Computed values

| Formula | Space group | Theory | Result |
|---|---|---|---|
| Ge4SiS6 | Cc | r2SCAN+rVV10 | bandgap pressure coefficient αP -163 meV/GPa; theoretical band gap volume deformation potential 2.77 eV; theoretical direct band gap deformation potential ∂Eg,dir/∂ln V 2.41 eV; K 17.0 GPa |
| monoclinic C4H16Mn2N2O14P2 | P21/c | r2SCAN+U+rVV10 | bandgap pressure coefficient αP -73.5 meV/GPa; theoretical band gap volume deformation potential 2.53 eV; theoretical direct band gap deformation potential ∂Eg,dir/∂ln V 2.55 eV; normalized volume derivative of the magnetic moment, (V/M)(dM/dV) 0.01; K 34.4 GPa |
| monoclinic IrO9V3 | C2/c | r2SCAN+U | bandgap pressure coefficient αP -54.4 meV/GPa; theoretical band gap volume deformation potential 2.45 eV; theoretical direct band gap deformation potential ∂Eg,dir/∂ln V 2.03 eV; K 45.1 GPa |
| monoclinic BaCl5Gd | C2/c | r2SCAN+rVV10 | bandgap pressure coefficient αP 39.9 meV/GPa; theoretical band gap volume deformation potential -1.78 eV; theoretical direct band gap deformation potential ∂Eg,dir/∂ln V -1.87 eV; normalized volume derivative of the magnetic moment, (V/M)(dM/dV) 0.01; K 44.6 GPa |
| NiV(BO3)2 | P-1 | r2SCAN+U | bandgap pressure coefficient αP 0.3 meV/GPa; theoretical band gap volume deformation potential -0.06 eV; theoretical direct band gap deformation potential ∂Eg,dir/∂ln V 0.10 eV; normalized volume derivative of the magnetic moment, (V/M)(dM/dV) 0.19; K 178 GPa |
| (NH4)2C2O4·H2O | P21212 | r2SCAN+rVV10 | bandgap pressure coefficient αP -38.3 meV/GPa; theoretical band gap volume deformation potential 1.05 eV; theoretical direct band gap deformation potential ∂Eg,dir/∂ln V 1.05 eV; K 27.3 GPa |
| monoclinic PdS3Sn | C2/m | r2SCAN+rVV10 | bandgap pressure coefficient αP -94.5 meV/GPa; theoretical band gap volume deformation potential 2.26 eV; theoretical direct band gap deformation potential ∂Eg,dir/∂ln V 1.60 eV; K 23.9 GPa |
| Sr4OCl6 | P63mc | r2SCAN+rVV10 | bandgap pressure coefficient αP 91.0 meV/GPa; theoretical band gap volume deformation potential -3.78 eV; theoretical direct band gap deformation potential ∂Eg,dir/∂ln V -3.98 eV; K 41.5 GPa |